Calculated properties

We ran r²SCAN on the Ru-F pair (Ru on Mo's site and F off-centre on a vacant Mo site) in Mo [Im-3m] (108-site supercell, 2.66 Å apart, on lattice sites 2.73 Å apart, sharing 1 host neighbour, F beside 4 Mo) and found that its closest F-Mo contact is 2.17 Å and its off-center displacement of F is 1.06 Å.